According to r2SCAN+rVV10+SOC, a neutral bromine-on-chlorine antisite in a sheet of ZrBrCl (36 atoms per supercell) (remark: doubtful) has a valence band maximum below the vacuum level of 4.15 eV. According to r²SCAN, Sc3Ir2Ni(1 0 1) in P4/mmm, no. 123 (9.0 Å thick film) has a specific surface energy of 2.15 J/m². According to MVS, Bi substituting for Al in RuAl2 in I4/mmm (1 in 18) (remark: doubtful) has a net spin magnetic moment per cell of 2 μ_B and a maximum spin magnetic moment on a single atom of 0.304 μ_B. At the r²SCAN level, GaAlAsSb(1 1 0) in Pmc21, no. 26 (14.4 Å thick film) shows a valence band maximum below the vacuum level of 5.05 eV. According to HISS+SOC, the (0 1 0) face of YS2 (yttrium disulfide) in C2/m, no. 12 (6.4 Å thick film) has a calculated lowest direct band-gap energy E_dir of 3.074 eV. According to r2SCAN-L, Pb substituting for Ag in Co2NiAg in I4/mmm (1 in 9) has a mean density of states in a window of roughly ±0.4 eV centred on EF of 1.071 states/eV per atom, a spin polarisation near the Fermi level of -70.54 % and a maximum spin magnetic moment on a single atom of 1.853 μ_B. According to r2SCAN+D3(BJ)-ATM, the neutral oxygen interstitial in YSc2GaN in P4/mmm, no. 123 (30 atoms per supercell) has a mean density of states in a window of roughly ±0.4 eV centred on EF of 0.404 states/eV per atom. At the r²SCAN level, YScSe2(11-20) in P-3m1, no. 164 (9.5 Å thick film) shows a specific surface energy of 0.98 J/m².